Simulation summary

Compound & Space group & Case & Method & Remark & Result \\
\hline
Pt8Ge & I4/mmm & - & PBEsol & - & calculated electronic band gap 0.0 eV \\
K2Se5 & C2/m & neutral Se vacancy (5-fold site), 28-atom cell, K-rich & r2SCAN & - & energy of formation -0.5 eV \\
calcium palladium platinum germanide CaPdPtGe$_{2}$ & P4/nmm, No. 129 & (100)-oriented surface, film thickness 4.3 Å & LDA & doubtful & near-Fermi-level density of states (DOS, window half-width ≈ 0.2 eV) 0.460 states/eV per atom \\
WSeS (tungsten sulfide selenide) & Cm, No. 8 & - & LDA & doubtful: it includes the strain energy of another functional's geometry & enthalpy of mixing ΔH$_{mix}$ from the R3m end members WS$_{2}$ and WSe$_{2}$ -0.775 meV/atom \\
La2Rh2Pd4B & P4/mmm & neutral Rh vacancy, 36-atom cell, from the pure elements & HSE06 & doubtful: it includes the strain energy of another functional's geometry & energy of formation 2.1 eV \\
SrLaPt2P2 & P-3m1 & (11-20) surface, 8.3 Å film & HSE06 & - & near-Fermi-level density of states (DOS, window half-width ≈ 0.2 eV) 0.393 states/eV per atom \\
intermetallic YTi$_{3}$Pd$_{12}$ & P4/mmm, No. 123 & neutral palladium vacancy (VPd) (site 2 of 5), simulation box of 32 atoms & mBEEF & - & near-Fermi-level density of states (DOS, window half-width ≈ 0.4 eV) 0.224 states/eV per atom \\
Hg2CuTi-type CoMn$_{2}$Ge(110) surface & - & film thickness 8.0 Å & r2SCAN & doubtful: it includes the strain energy of another functional's geometry & specific surface energy 1.0 J m⁻² \\